* Ta4AuIn3 (#123): r²SCAN density 13.96 g/cm³, mean distance to the nearest neighbour 2.918 Å, lattice constant a 2.926 Å, lattice constant c 17.58 Å, mean distance from the Ta site to its 12 nearest neighbours 2.988 Å
* Hf3Nb5Ru4 (#139): PBEsol density 11.51 g/cm³, mean distance to the nearest neighbour 2.771 Å, lattice constant a 4.491 Å, lattice constant c 20.08 Å, mean distance from Hf to its 8 nearest neighbours 2.862 Å, mean distance from Nb to its 8 nearest neighbours 2.815 Å
* LiLuSi2O6 (R-3): r²SCAN density 5.375 g/cm³, mean distance to the nearest neighbour 1.811 Å, lattice constant a 4.741 Å, lattice constant c 15.91 Å, mean distance from Si to its 3 nearest neighbours 1.733 Å
* ordered MgTe0.5Se0.5 (#129), m/n superlattice, m = 4, n = 4: r²SCAN density 4.513 g/cm³, mean distance to the nearest neighbour 2.743 Å, lattice constant a 4.059 Å, lattice constant c 22.80 Å, mean distance from Se to its 6 nearest neighbours 2.804 Å, mean distance from Te to its 6 nearest neighbours 2.925 Å